Simulation summary

When hexagonal CaMg6In4 intermetallic [P-6m2, No. 187] is calculated with r2SCAN meta-GGA (remark: metallic, and in good metals electrons carry most of the heat), the B/G is 2.70, the longitudinal sound velocity is 4.00 km/s, the transverse sound velocity is 1.99 km/s, the average acoustic velocity is 2.24 km/s, the Debye temp. is 228 K and the glass limit of κ_lat is 0.52 W/m·K.

We ran r2SCAN+U on cubic Ge3Li2NiO8 [P4332, No. 212] and found that its B/G is 1.70, its longitudinal sound velocity is 7.22 km/s, its transverse sound velocity is 4.14 km/s, its average acoustic velocity is 4.60 km/s, its Debye temp. is 640 K and its glass limit of κ_lat is 1.9 W/m·K.